First-principles data

Q: What does HSE06 (partly with r2SCAN force constants) + T-matrix give for a S-for-O substitution (S_O) in sapphire (Al2O3) (charge state +4, S relaxed off-center, resembling an interstitial–vacancy pair) (remark: not checked against measurements; the defect's scattering is probably a little low; a charged defect's resonance can depend on the cell's size)?
A: The minimum resonant phonon-scattering frequency, sharp or broad, from the phase shifts δ(ω) is 3.5 THz.

Q: What does r2SCAN + T-matrix give for a S-for-O substitution (S_O) in MgO (electrically neutral) (remark: not checked against measurements)?
A: The minimum resonant phonon-scattering frequency, sharp or broad, from the phase shifts δ(ω) is 7.0 THz.

Q: What does HSE06 (partly with r2SCAN force constants) + T-matrix give for a Ge-for-Si substitution (Ge_Si) in 4H-SiC (polytype 4H, site Si_h, charge state 0) (remark: not checked against measurements)?
A: The minimum resonant phonon-scattering frequency, sharp or broad, from the phase shifts δ(ω) is 6.8 THz.

Task: estimate the r2SCAN + T-matrix result for a Sb-for-Ga substitution (Sb_Ga) in GaAs (electrically neutral) (remark: not checked against measurements; rough, as its electronic state depends on the k-points).
Answer: minimum resonant phonon-scattering frequency, sharp or broad, from the phase shifts δ(ω) 0.87 THz